Within DFT-r2SCAN, La2Si2O7 (P21/m) (+1% biaxial strain in the (001) plane) is found to have an a-axis lattice constant of 5.181 Å, a cell parameter along the b axis of 8.763 Å, a c-axis lattice parameter of 7.542 Å, a calculated density of 4.487 g/cm³, a ⟨dNN⟩ of 1.759 Å and a distance from silicon to the closest atom in its first coordination shell of 1.608 Å. In the lab, unstrained La2Si2O7 (monoclinic, P21/c) shows a density of 4.85 g/cm³.